First-principles data

When As on N's site next to Ca on Ga's site in wurtzite GaN (space group P63mc) (charge +2, spin 1/2, about C1 symmetry, nucleus: Ga with 3 N at 1.88 to 1.89 Å, 2.79 Å from the atom with the most spin) is calculated with HSE06 hybrid DFT (remark: the isotropic part lacks core polarization), the isotropic ⁶⁹Ga hyperfine coupling a is -14.4 MHz and the axial ⁶⁹Ga hyperfine coupling b (A∥ = a + 2b) is 5.86 MHz.